Calculated properties

| formula | symmetry | method | result |
|---|---|---|---|
| half-Heusler LiCdSb | - | DFT (PBEsol) | ΔEf -0.4 eV/atom |
| Hg2AuNbF6 | P-31m | r2SCAN+rVV10 | crystal density 8.71 g/cm^3; E_compound − E_competing phases 27 meV per atom; cohesive energy 4.00 eV/atom; DOS at the Fermi level 0.07 per eV per atom |